First-principles data

According to DFT (PBEsol), the band of the bend of SiH bonded to three Si (2 modes per cell) at the reacting site before the step BH3(g) + H* → BH2* + H2(g) (at a surface Ge atom next to Si) on H/Si(001)-(2×1) (2.4 nm² cell) (remark: not checked against measurements; rough, from few k-points) has an infrared intensity per cell, sum of the two in-plane polarizations of 570 km/mol.
According to DFT (PBEsol), the band of the C-C stretch of CH bonded to two C and Hf (the higher in wavenumber of 2 such; 2 modes per cell) at the reacting site after the step N-H* + HfCp(NMe2)3 → N-Hf(C5H5)(NMe2)2* + HNMe2 on β-Si₃N₄(0001) with NH₂ and NH coverages of 6.0 and 6.0 nm⁻² (1.5 nm² cell) (remark: not checked against measurements; the product may have lower forms) has an infrared band strength per cell for out-of-plane polarisation of 0.2 km/mol.
At the r²SCAN+rVV10 level, the band of the symmetric C-H stretch of CH2 bonded to two C (mixed with the symmetric C-H stretch of CH2 bonded to C and Si; one mode per cell) at the reacting site after the step O-H* + Si(nPr)Cl3 → O-Si(nPr)Cl2* + HCl on a-SiO₂ (4.1 OH/nm²) (1.5 nm² cell) (remark: not checked against measurements; one small patch, and a learned potential made the glass; the product may have lower forms) shows an infrared band strength per cell for out-of-plane polarisation of 0.4 km/mol.
At the DFT (PBEsol) level, the band of the symmetric C-H stretch of CH3 bonded to N (5 modes per cell) at the reacting site after the step N-H* + Hf(NMe2)4 → N-Hf(NMe2)3* + HNMe2 on NH₂/H-terminated AlN(101̄0) (one NH₂ on each surface Al, one H on each surface N) (0.9 nm² cell) (remark: not checked against measurements; the product may have lower forms) shows an infrared band strength per cell for out-of-plane polarisation of 25 km/mol.
According to r²SCAN+rVV10, the band of the bend of OH bonded to two Hf (the 2nd highest in wavenumber of 4 such; one mode per cell) at the reacting site before the step (O)2HfCl2* + H2O → (O)2HfCl(OH)* + HCl (earlier: HfCl4 binds at O-H and loses Cl as HCl, then the grafted group loses Cl as HCl to another O-H) on hydroxylated monoclinic HfO₂(1̄11) slab carrying 2.3 bridging and 2.3 terminal OH groups per square nanometer (1.3 nm² cell) (remark: not checked against measurements) has an infrared band strength per cell for out-of-plane polarisation of 5.7 km/mol.
According to DFT (PBEsol), the band of the rock of CH3 bonded to Si (the 2nd highest in wavenumber of 3 such; 2 modes per cell) at the reacting site after the step O-H* + SiMe3(NMe2) → O-SiMe3* + HNMe2 on hydroxylated MgO(111), with 13.1 bridging OH per nm² (0.9 nm² cell) (remark: not checked against measurements; the product may have lower forms) has an infrared band strength per cell for out-of-plane polarisation of 0.0 km/mol.
According to DFT (PBEsol), the band of the O-H stretch of OH bonded to Ga (one mode per cell) at the reacting site after the step H2O(g) → OH* + H* (at an adatom and the nearest rest atom (bare Ga and bare Ga)) on clean GaN(0001)-2×2 with Ga adatoms (1.0 nm² cell) (remark: not checked against measurements; the product may have lower forms; rough, from few k-points) has an infrared intensity per cell, sum of the two in-plane polarizations of 130 km/mol.
According to DFT (PBEsol), the band of the skeletal bend at Mo bonded to Cl and three O (mixed with the skeletal bend at Ge bonded to three Ge and O; the lower in wavenumber of 2 such; one mode per cell) at the reacting site after the step O-H* + MoO2Cl2 → O-MoO2Cl* + HCl on 2×1-reconstructed (100) face of germanium with each row consisting of identically oriented OH–Ge–Ge–H dimers (1.3 nm² cell) (remark: not checked against measurements; the product may have lower forms; rough, from few k-points) has an infrared intensity per cell, sum of the two in-plane polarizations of 1.1 km/mol.
At the HSE06-D3(BJ) level, the band of the bend of OH bonded to two Al (the highest in wavenumber of 3 such; one mode per cell) at the reacting site after the step O-H* + SiMe3Cl → O-SiMe3* + HCl on surface-hydroxylated α-Al₂O₃(0001) with bridge-bonded OH at an areal density of 15.3 nm⁻² (1.4 nm² cell) (remark: not checked against measurements; the product may have lower forms) shows an infrared band strength per cell for out-of-plane polarisation of 7.0 km/mol.